Computed values

crystal  case  theory  remark  segregation energy vs. lowest-energy bulk site in Mo (E_seg < 0: bound) [eV]
asymmetric Σ51 (1 4̄ 0)/(1̄0 2̄ 7) grain boundary (48.9°) in bcc Mo with an interstitial C atom  site 90 of 123, sorted from most to least stable with an ML potential, 0.81 solute atoms nm⁻²  r2SCAN meta-GGA  not checked against measurements  -0.38